CoAl3 (#123) by PET-OMat-S (machine-learned potential) → formation energy -0.27 eV per atom; vs expt.: CoAl3 (phase not stated): formation enthalpy = -36.4 kcal/mol, or -0.395 eV/atom (298 K)
tetragonal hafnium dihydride, +1.6% biaxial strain in the (001) plane, other dimensions held by DFT-PBEsol → resistivity times mean free path, ρλ (in the basal plane) 19.88 10⁻¹⁶ Ω m², resistivity times mean free path, ρλ (along c) 18.70 10⁻¹⁶ Ω m², energy relative to the unstrained cell 4.834 meV/atom, mean in-plane stress, positive in tension 5.500 GPa